Calculated properties

Crystal  Symmetry  Case  Functional  Result
Ni-doped m-HfO2 (P21/c), 3.12 cat% Ni, with 1.56% compensating O vacancies  -  stress-free, one quasi-random Hf31NiO63 cell  r2SCAN+rVV10  mass density 10.012 g/cc; ω_eff of the polar phonons 342 cm⁻¹
HfN  Fm-3m  vacancies created by randomly removing N atoms, 5.8 per 100 lattice sites, or 12% of the N sites  GGA-PBEsol  ρ 14.0 g/cc; volume change relative to the perfect crystal with the same number of lattice sites (uncertainty at least 0.5 percentage points) -0.2 %